compound & space group & functional & V/N [A^3/atom] \\
\hline
Ti5Si2As & I4/mcm & r2SCAN & 15.4 \\